First-principles data

r²SCAN run on Y6AgZn3 (space group P2_1/m) finished: average Bader charge of Y = 1.33 e, average Bader charge of Ag = -2.36 e, average Bader charge of Zn = -1.87 e
r²SCAN run on BaSm2FeS5 (space group I4/mcm) finished: average Bader charge of Ba = 1.52 e, average Bader charge of Sm = 1.92 e, average Bader charge of Fe = 1.03 e, average Bader charge of S = -1.28 e
r²SCAN run on K3Cd2RhO6 (space group C2/m) finished: average Bader charge of K = 0.82 e, average Bader charge of Cd = 1.23 e, average Bader charge of Rh = 1.77 e, average Bader charge of O = -1.12 e
r2SCAN+U+rVV10 run on Tl3CoCl5 (space group I4/mcm) finished: average Bader charge of Tl = 0.76 e, average Bader charge of Co = 1.21 e, average Bader charge of Cl = -0.70 e